Simulation summary

1. D03 AlCu3 (space group Fm-3m, No. 225): GGA-PBE density of states within about 0.2 eV of the Fermi level 0.264 states/eV per atom, mean Fermi velocity 11.71 10⁵ m/s
2. millerite (NiS) (space group R3m), +2% biaxial strain in the (0001) plane: GGA-PBE density of states within about 0.2 eV of the Fermi level 0.491 states/eV per atom
3. NiPd2Si6 (space group Immm, No. 71): optB88-vdW density of states within about 0.2 eV of the Fermi level 0.313 states/eV per atom
4. MoPtS4 (space group P2/m, No. 10): rev-vdW-DF2 density of states within about 0.2 eV of the Fermi level 0.558 states/eV per atom, shear modulus (Hill average) 30.86 GPa, Young's modulus (Hill average) 77.69 GPa